## layered hexagonal GaN co-doped with 16.7 cat% Ca and 16.7 cat% Hf, held flat, stress-free, Ga32Ca8Hf8N48 SQS supercell, one configuration
DFT (PBEsol) results
remark: the same calculation in HSE06 missed its lab check
theoretical bandgap energy (counting any defect levels): 1.16 eV

## antipolar o-ZrO2 (Pbca) containing 6.25% Al and 6.25% Y on a cation basis plus compensating V_O on 3.12% of the O sublattice, stress-free, Zr28Al2Y2O62 SQS supercell, one configuration
HSE06 on r2SCAN+rVV10 geometries results
remark: not checked against measurements
theoretical bandgap energy (counting any defect levels): 5.32 eV

## Pca2₁ Hf0.5Zr0.5O2 with 6.25% Sm on cation sites, compensated by vacancies on 1.56% of O sites, at zero stress, one Hf15Zr15Sm2O63 SQS realization, spatially uniform switching, roles of polar and spacer layers exchanged
HSE06 on r2SCAN+rVV10 geometries results
remark: 4f levels left out
theoretical bandgap energy (at the transition state): 5.13 eV

## Pca2₁ Hf0.5Zr0.5O2 with 6.25% Al on cation sites, compensated by vacancies on 1.56% of O sites, +2% biaxial strain relative to the polar phase's (001) plane, lowest-energy orientation for this phase, one Hf15Zr15Al2O63 SQS cell
HSE06 on r2SCAN+rVV10 geometries results
remark: not checked against measurements
theoretical bandgap energy (counting any defect levels): 5.09 eV

## tetragonal (P42/nmc) Hf0.5Zr0.5O2 with Si on 6.25% of the cation sites, stress-free, one quasi-random Hf15Zr15Si2O64 cell
HSE06 on r2SCAN+rVV10 geometries results
remark: not checked against measurements; the tetragonal cell is distorted, and is tetragonal only on average
theoretical bandgap energy (counting any defect levels): 5.83 eV

## antipolar orthorhombic (Pbca) ZrO2 with Si on 12.5% of the cation sites, with the dopants filling adjacent cation planes in turn, normal to the polar phase's c axis, relaxed lattice, Zr28Si4O64 simulation cell
DFT (PBEsol) results
remark: not checked against measurements
theoretical bandgap energy (counting any defect levels): 3.47 eV

## perovskite CaTiO3 with 2 Ta for Ti and 1 Ca vacancy in 8 formula units, lowest arrangement found, stress-free, space group P1
HSE06 on r2SCAN+rVV10 geometries results
remark: not checked against measurements
theoretical bandgap energy: 4.01 eV

## Pca2₁ Hf0.5Zr0.5O2 with 6.25% Ga on cation sites, compensated by vacancies on 1.56% of O sites, (111) film, 0% biaxial strain, one Hf15Zr15Ga2O63 SQS
HSE06 on r2SCAN+rVV10 geometries results
remark: not checked against measurements
theoretical bandgap energy (counting any defect levels): 5.14 eV

## 180° domain wall parallel to (10-10) in ZnS (wurtzite, P6_3mc), zigzag IDB*
HSE06 on r2SCAN+rVV10 geometries results
remark: not checked against measurements; small changes of the gap are unreliable
theoretical bandgap energy (of a single domain, on the supercell's k-mesh): 3.35 eV
theoretical bandgap energy (with the walls, on the supercell's k-mesh): 3.39 eV
VBM energy measured from the VBM of a single domain: -0.01 eV
conduction band edge relative to a single domain's: 0.03 eV

## wurtzite Al0.67Sc0.33N with Lu on 16.7% of the cation sites, stress-free, one quasi-random Al24Sc16Lu8N48 cell
HSE06 hybrid DFT results
remark: this method missed its lab check
theoretical bandgap energy (counting any defect levels): 4.11 eV

## P21/c monoclinic phase of HfO2 with In dopants at 18.8% of cation sites and charge-neutralizing O vacancies at 4.69% of sites, stress-free, Hf26In6O61 SQS supercell, one configuration
r2SCAN+rVV10 results
remark: not checked against measurements
theoretical bandgap energy (counting any defect levels): 3.94 eV

## tetragonal (P42/nmc) HfO2 with N on 6.25% of the anion sites and compensating vacancies on 3.12% of the O sites, stress-free, Hf32O58N4 cell
HSE06 on r2SCAN+rVV10 geometries results
remark: not checked against measurements; the tetragonal cell is distorted, and is tetragonal only on average
theoretical bandgap energy (counting any defect levels): 5.28 eV